First-principles data

| Formula | Symmetry | Theory | Remark | Calculated absorption onset energy minus bandgap [eV] | Absorption threshold for vertical transitions at α = 10 μm⁻¹ [eV] | Linear absorption coefficient (direct transitions, 589 nm) [per μm] | Theoretical maximum power conversion efficiency of a 0.5 μm thick solar cell from direct absorption [%] |
|---|---|---|---|---|---|---|---|
| HfTe5 | Cm | r2SCAN shifted to the HSE06 gap + SOC | - | 0.31 | 0.90 | 61 | 4.9 |
| Na3La2NdTe6 | C2/m | r2SCAN+rVV10 shifted to the HSE06 gap | 4f levels left out | 0.79 | 2.78 | 0.00 | 5.9 |
| Fe2Si3 (iron silicide) | P-4c2 | r2SCAN shifted to the HSE06 gap | - | 0.81 | 1.89 | 28 | 10.7 |
| C17H12ClNO2 | P-1 | r2SCAN+rVV10 shifted to the HSE06 gap | - | 0.12 | 2.52 | 0.00 | 12.0 |
| Ca3PbTe4 (calcium lead telluride) | Pmmm | r2SCAN+rVV10 shifted to the HSE06 gap | - | 0.00 | 2.26 | 0.00 | 19.7 |
| DyErGeCl2 | P3m1 | r2SCAN+rVV10 shifted to the HSE06 gap | 4f levels left out | 0.55 | 0.97 | 38 | 5.7 |
| Rb2K3CuAs2 (rubidium potassium copper arsenide) | P63/mmc | r2SCAN+rVV10 shifted to the HSE06 gap | - | 0.74 | 2.09 | 10 | 15.1 |
| Cu2P7 (copper phosphide) | C2/m | r2SCAN shifted to the HSE06 gap | - | 0.54 | 2.23 | 5.1 | 18.1 |